Crystal & Case & Theory & Mean length of the stretching bonds [Å] & Cartesian force constant between the bond's two atoms (along the bond) [eV/Å²] \\
\hline
SiO2(101) (α-cristobalite, 4.9 single silanols/nm²) & band of the symmetric Si-C stretch of CH3 bonded to Si (mixed with the symmetric Si-O stretch of O bonded to two Si; one mode per cell) at the reacting site before the step O-SiMe3* + AlCl3 → O-AlCl2* + SiMe3Cl (earlier: SiMe3(NMe2) binds at O-H and loses NMe2 as HNMe2), cell area 1.6 nm² & r2SCAN+rVV10 & 1.860 & 15.3 \\